Computed values

With r²SCAN+rVV10, we obtain for monoclinic Pd2InF8 (space group #12) a bulk modulus of 56 GPa.

With r²SCAN+rVV10, we obtain for SnSiTe3 (space group P-31m) a bulk modulus of 26 GPa.